Calculated properties

Pt4GeSi (P-6m2) / PET-MAD-S 1.6 (machine-learned potential) (remark: doubtful: it relaxed to a cell whose proportions differ from the given one's by over 8%) / formation energy: -0.4 eV per atom
ZrW$_{3}$S$_{8}$ (Pmm2, orthorhombic) / PBE+D3(BJ) / DOS near E$_{F}$ (about ±0.4 eV): 0.280 states/eV per atom
YPtBi (F-43m) / revPBE / computed bandgap: 0.0 eV
Ni$_{3}$Sn$_{2}$Sb$_{2}$ (Cm, monoclinic), (001) biaxial strain, ε = -2.4% / DFT-PBEsol / cell volume per atom: 17 Å³/atom